Calculated properties

We ran r2SCAN on the Sr-Mg-Pd compound SrMgPd6 in P4/mmm, #123 and found that its formation energy from the elements is -0.4 eV atom⁻¹.